First-principles data

Crystal; Symmetry; Case; Theory; Calculated bandgap [eV]; measured
tetragonal Al2BAs3; I-4m2; at 8 GPa; r2SCANh; 1.50; -
cubic palladium; Fm-3m; (110) plane strained biaxially by +1.6%, remaining dimensions unchanged; r2SCAN meta-GGA; 0.00; unstrained Pd (Fm-3m): band gap 0 eV (a metal, no gap)
TiNBr; R-3m; -2% uniaxial strain along [11-20]; HSE06+D3(BJ); 1.34; -
monoclinic Rb4HClBr2; P2/m; uniaxial strain ∥ [001]: -3%; DFT-LDA; 3.16; -
K2ZrCl2I4; C2/m; -; r2SCAN+D3(BJ)-ATM; 2.05; -
monoclinic HgTi2I2Br2; C2/m; -; DFT (PBEsol); 0.20; -
trigonal MoNbZr; P3m1; -; r2SCAN+rVV10; 0.00; -
Au4Mg3In5; P-43m; -; r2SCAN meta-GGA; 0.00; -
SrCu2SiS3Se; P1; -0.8% biaxial strain in the (001) plane; M08-HX; 4.94; -
cubic TiS2; Fd-3m; +6.75% shear strain between [110] and [001]; BEEF-vdW; 0.00; unstrained TiS2 (C6 (CdI2 type), P-3m1): optical gap 0.7 eV (298 K, near-stoichiometric, slightly Ti-rich)
stannite-type copper zinc germanium selenide; -; lattice parameters set to Cu2ZnSnSe4 values; HSE06 hybrid DFT; 0.61; unstrained Cu2ZnGeSe4 (phase not stated): band gap 1.63 eV (direct)
Cd2Zn2SeTe3; P3m1; -; HSE03; 0.88; -